amorphous InGaZnO4, O atom (bonded to 1 Ga and 2 Zn; 2.77 Å from the defect) at an O vacancy holding one H (charge +1; as H on metal; the missing O was bonded to 1 Ga and 2 Zn; nearest metals Zn at 1.8 Å, Zn at 2.6 Å, Ga at 3.5 Å, Zn at 3.6 Å and Zn at 3.6 Å)
functional: r2SCAN
remark: not checked against measurements; a learned potential made the glass; includes a lasting rearrangement of the glass; without the cell's charged background, about 0.2 eV higher per unit of positive charge; with the core hole its sign may differ
O 1s binding energy shift in the initial-state approximation, relative to the O mean in the pristine film: -0.42 eV
initial-state contribution to the O 1s binding energy shift, referenced to the same atom with no defect present: -0.04 eV